Calculated properties

RPA@r²SCAN predicts that IrRu in R-3m has a formation energy per atom of -0.04 eV per atom.
PBEsol+DMFT gives HfFeS2 in P-31m (remark: not the ground state) a theoretical band-gap energy of 0.00 eV.